DFT results

Calculations on Ti6ZnSn (space group Pm-3) with r²SCAN yield an enthalpy of formation of -0.20 eV atom⁻¹.